First-principles data

Q: What does r2SCAN molecular dynamics give for the recoil ejection of AlF from the surface of initially clean Al(111) with 4.8 F atoms added per nm² (outward normal recoil on the AlF moiety as a whole, bridging ligands shared with neighbours included, surface coordination 8 Al-Al/1 F-Al, Al 4.36 Å down from the highest atom, 0.83 nm² surface cell, 0 K, 5.486 eV, one trajectory)?
A: The magnetic moment summed over the atomic spheres of the AlF at 154.19 fs is 0.03 μB, the magnetic moment summed over the atomic spheres of the AlF at 190.15 fs is 0.04 μB, the magnetic moment summed over the atomic spheres of the AlF at 229.38 fs is 0.05 μB and the magnetic moment summed over the atomic spheres of the AlF at 275.14 fs is 0.03 μB.